Simulation summary

Within r2SCAN-D4/SMD//B3LYP-D4, the aqueous cleavage of the Si-Si bond of Si(SiH3)2(OH)-SiH3 (a cluster model of silicon) by HF (6 further explicit waters, etchant at 1 mol/L, associative path) (remark: this method missed its lab check) is found to have a Gibbs free energy of the reactant complex relative to the separated reactants at 25 °C of 19.4 kJ/mol, a Gibbs free energy of the first transition state (Si-F bond formation) relative to the separated reactants at 25 °C of 54.4 kJ/mol, a Gibbs free energy of the first intermediate (adduct) relative to the separated reactants at 25 °C of 47.6 kJ/mol, a free energy of the Si–Si cleavage transition state TS2 at 25 °C relative to the reactants at infinite separation of 93.6 kJ/mol, a G(INT2) − G(separated reactants) at 25 °C (bond broken, new group on the center) of 76.8 kJ/mol and a ΔG(separated reactants → product complex) at 25 °C of -67.8 kJ/mol. the Si-N bond-breaking step in wet etching of SiCN (modeled by the Si(NH₂)₃-N(CH₃)SiH₃ cluster) by liquid water (3 further explicit waters, in pure water, associative path) was studied in LC-ωPBE-D3(BJ)/SMD//B3LYP-D4 (remark: this method missed its lab check), where its Gibbs free energy of the reactant complex relative to the separated reactants at 25 °C equals 5.9 kJ/mol, its Gibbs free energy of the first transition state (Si-O bond formation) relative to the separated reactants at 25 °C equals 80.6 kJ/mol, its Gibbs free energy of the first intermediate (adduct) relative to the separated reactants at 25 °C equals -1.5 kJ/mol, its relative Gibbs energy of TS2 (hydrogen transfer, 25 °C, separated reactants as zero) equals 19.7 kJ/mol, its G_rel of intermediate 2 (adduct, 25 °C, reference: reactants at infinite separation) equals 13.7 kJ/mol and its Gibbs free energy of TS3 (H transfer) relative to the separated reactants at 25 °C equals 50.5 kJ/mol.